Task: estimate the r2SCAN+rVV10 result for AgTaCl6 (R-3).
Answer: 4d orbital population per Ag atom (occupied states) 9.9, DOS-weighted average of E − E_VBM over occupied Ag 4d states -1.66 eV, 5d orbital population per Ta atom (occupied states) 3.3, 3p orbital population per Cl atom (occupied states) 5.4 and DOS-weighted average of E − E_VBM over occupied Cl 3p states -2.51 eV

Task: estimate the r2SCAN+rVV10 result for monoclinic Tl2AgYBr6 (P2_1/c).
Answer: formation energy from the elements -1.33 eV per atom

Task: estimate the r2SCAN shifted to the HSE06 gap result for tetragonal MgRuNbO6 (P4_2nm).
Answer: long-wavelength index of refraction 2.56, ε_inf 6.57, optical constant n at 589 nm 2.87, zero-frequency electronic birefringence Δn(0) 0.092, birefringence value (Δn) at λ = 589 nm 0.058 and photon energy hν at the 1 per micron onset of direct absorption 2.49 eV

Task: estimate the r2SCAN result for tetragonal Ta2NbO6 (P4_2/mnm).
Answer: size of the spin moment per niobium atom with spin-orbit interaction included 0.31 Bohr magnetons

Q: What does r2SCAN+rVV10 give for K3Sr2US6 (C2/m)?
A: The V/N is 27.7 Å3/atom.

Q: What does r2SCAN give for HfNb2Ga2 (P4/mbm)?
A: The avg. Im ε_inter for λ from 800 to 2500 nm is 24.

Q: What does r2SCAN give for the 193Ir Mössbauer spectrum of hexagonal VMoIr6 (P-6m2)?
A: The mean IS (vs. metallic Ir) is 0.60 mm/s.

Q: What does r2SCAN give for orthorhombic Ca2UH8 (Immm)?
A: The V/N is 10.0 Å3/atom.